With G0W0 from r2SCAN (with r2SCAN's spin-orbit coupling added), we obtain for LaOSe in Cmce a smallest direct bandgap in single-shot GW (G₀W₀) with spin–orbit effects of 2.64 eV and a calculated direct QP gap minus fundamental QP gap (G_0W_0, SOC included) of 0.93 eV.

Calculations on orthorhombic ThLa₂BaSe₆ in Pmc2₁, #26 with G0W0 from r2SCAN (with r2SCAN's spin-orbit coupling added) yield a smallest direct bandgap in single-shot GW (G₀W₀) with spin–orbit effects of 1.98 eV and a calculated direct QP gap minus fundamental QP gap (G_0W_0, SOC included) of 0.00 eV.

With G0W0 from r2SCAN (with r2SCAN's spin-orbit coupling added), we obtain for tetragonal TaBO₄ (tantalum orthoborate) in I4₁/a, #88 a smallest direct bandgap in single-shot GW (G₀W₀) with spin–orbit effects of 5.11 eV and a calculated direct QP gap minus fundamental QP gap (G_0W_0, SOC included) of 0.18 eV.

Calculations on RbBi3O4Cl2 in Amm2 with G0W0 from r2SCAN (with r2SCAN's spin-orbit coupling added) yield a smallest direct bandgap in single-shot GW (G₀W₀) with spin–orbit effects of 3.81 eV and a calculated direct QP gap minus fundamental QP gap (G_0W_0, SOC included) of 0.08 eV.